DFT results

diamond (C), Na at a substitutional site, charge 0, spin 3/2, about Td symmetry, nucleus: C with 4 C at 1.48 to 1.55 Å, 1.48 Å from the atom with the most spin, mean of 12 alike | PBEsol on HSE06 geometries | isotropic ¹³C hyperfine coupling constant: -5.44 MHz | ¹³C anisotropic hyperfine parameter b (A∥ = a + 2b): 0.60 MHz | net unpaired spin inside the atomic Voronoi polyhedron: 0.007 electrons
3C-SiC, Be substituting for Si, 3C polytype, charge 0, spin 1, about C2v symmetry, nucleus: C with 4 Si at 1.89 to 1.90 Å, 3.0 Å from the atom with the most spin, mean of 4 alike | DD-PBE0 on HSE06 geometries | isotropic ¹³C hyperfine coupling constant: 4.34 MHz | ¹³C anisotropic hyperfine parameter b (A∥ = a + 2b): 2.68 MHz | net unpaired spin inside the atomic Voronoi polyhedron: 0.047 electrons